Calculated properties

Within PBE0-D3(BJ)//ωB97X-D3(BJ), the gas-phase dissociative electron attachment e⁻ + GeH3(NMe2) → GeH3 + NMe2⁻ (remark: not checked against measurements) is found to have a thermochemical threshold Eth(0 K) of 2.47 eV.
the gas-phase ion-pair process e⁻ + Al(SH)3 → Al(SH)2⁺ + SH⁻ + e⁻ was studied in r2SCAN-D4//ωB97X-D3(BJ) (remark: not checked against measurements), where its thermochemical threshold Eth(0 K) equals 8.89 eV.
the gas-phase ion-pair formation e⁻ + AlBr3(OMe2) → AlBr3⁻ + Me2O⁺ + e⁻ was studied in PBE0-D3(BJ)//ωB97X-D3(BJ) (remark: not checked against measurements), where its thermochemical threshold Eth(0 K) equals 9.26 eV.
the gas-phase dissociative electron attachment e⁻ + AlPhCl2 → AlCl2 + Ph⁻ was studied in PBE0-D3(BJ)//ωB97X-D3(BJ) (remark: not checked against measurements), where its thermochemical threshold Eth(0 K) equals 2.95 eV.
Within PBE0-D3(BJ)//ωB97X-D3(BJ), the gas-phase DI process e⁻ + Mg(SiH3)2 → 2e⁻ + Mg(SiH3)⁺ + SiH3 (remark: not checked against measurements) is found to have a thermochemical threshold Eth(0 K) of 8.96 eV.
the gas-phase dissociative electron attachment e⁻ + GeCl3(NMe2) → GeCl2(NMe2) + Cl⁻ was studied in r2SCAN-D4//ωB97X-D3(BJ) (remark: not checked against measurements), where its thermochemical threshold Eth(0 K) equals 0.04 eV.
Within r2SCAN-D4//ωB97X-D3(BJ), the dissociative attachment process e + COCl2 → Cl⁻ + ClCO in the gas phase (remark: not checked against measurements) is found to have a thermochemical threshold Eth(0 K) of -0.30 eV.
Within ωB97M-V//ωB97X-D3(BJ), the gas-phase dissociative ionization e⁻ + Ni(OH)(acac) → Ni(acac)⁺ + OH + 2 e⁻ (acac: acetylacetonato) (remark: not checked against measurements) is found to have a thermochemical threshold Eth(0 K) of 10.78 eV.
the gas-phase DEA channel TeCl(NCO) + e⁻ → TeCl⁻ + NCO was studied in ωB97M-V//ωB97X-D3(BJ) (remark: not checked against measurements), where its thermochemical threshold Eth(0 K) equals 0.13 eV.
Within r2SCAN-D4//ωB97X-D3(BJ), the gas-phase ion-pair formation e⁻ + COBr → CBr⁺ + O⁻ + e⁻ (remark: not checked against measurements) is found to have a thermochemical threshold Eth(0 K) of 15.11 eV.
dissociative ionization of gaseous Fe(C4H6)(CO)3 by electron impact to give Fe(C4H6)(CO)2 + CO⁺ + 2 e⁻ (ligand: butadiene) was studied in PBE0-D3(BJ)//ωB97X-D3(BJ) (remark: not checked against measurements; the double hybrid and the other functionals disagree; a ground state's spin is unsure), where its thermochemical threshold Eth(0 K) equals 15.72 eV.
Within PBE0-D3(BJ)//ωB97X-D3(BJ), the gas-phase EI fragmentation pathway CF3CHFCF3 + e⁻ → CF3CHCF3 + F⁺ + 2e⁻ (parent molecule: 1,1,1,2,3,3,3-heptafluoropropane) is found to have a thermochemical threshold Eth(0 K) of 21.92 eV.